DD-PBE0 on HSE06 geometries predicts that Si on the Hf site adjacent to W on the Hf site in monoclinic hafnia (charge -1, spin 1/2, about C1 symmetry, nucleus: Hf with 7 O at 2.05 to 2.26 Å, 3.37 Å from the atom with the most spin) (remark: hardly checked against measurements for such a metal; may be spin-contaminated; the isotropic part lacks core polarization) has an A<sub>iso</sub>(¹⁷⁷Hf) of 27.0 MHz and a ¹⁷⁷Hf dipolar HFC A<sub>dip</sub> (A∥ = A<sub>iso</sub> + 2A_dip) of -0.73 MHz.